AuPtSc (I4mm)
functional: MS-PBEl
remark: doubtful: it includes the strain energy of another functional's geometry
heat of formation: -0.94 eV per atom

orthorhombic WO3 (Pbcn)
functional: r2SCAN+rVV10
remark: doubtful: it includes the strain energy of another functional's geometry
heat of formation: -2.33 eV per atom
experimental value: WO3 (P21/c): formation enthalpy -200 kcal/mol

MnCrV3 (Cmcm)
functional: r2SCAN
heat of formation: -0.07 eV per atom

Z phase (CrNbN)
functional: optB88-vdW
remark: doubtful: it includes the strain energy of another functional's geometry
heat of formation: -1.02 eV per atom

Ag2PbBr4 (C2/m)
functional: HSE06
remark: doubtful: it includes the strain energy of another functional's geometry
heat of formation: -0.75 eV per atom

ordered W3Se1.5S0.5 (Amm2)
functional: rVV10
heat of formation: 0.14 eV per atom

GaS (C2/m)
functional: PBEsol+D3(BJ)
remark: doubtful: it includes the strain energy of another functional's geometry
heat of formation: -0.70 eV per atom
experimental value: GaS (P63/mmc): formation enthalpy -194.1 kJ/mol, or -1.006 eV/atom (298 K)

La2Mg3Sr (P4/mmm)
functional: r2SCAN
heat of formation: -0.10 eV per atom

In2SeS (P63mc), sheet, 1 layer
functional: PET-OMat-S+D3(BJ) (machine-learned potential)
heat of formation: -0.48 eV per atom

NiK2Cs2O4 (Cm)
functional: HSE06
heat of formation: -1.02 eV per atom

HfCu2S3 (P21/m)
functional: r2SCAN+D3(BJ)
heat of formation: -1.07 eV per atom

Cd2Pb4TeSSe4 (C2)
functional: MS-PBEl
heat of formation: -0.42 eV per atom